{"compound": "CI3F3Sn", "space_group": "C2/m", "method": "rVV10", "remark": "doubtful", "hole mass (harmonic mean over directions) [m_e]": 1.333}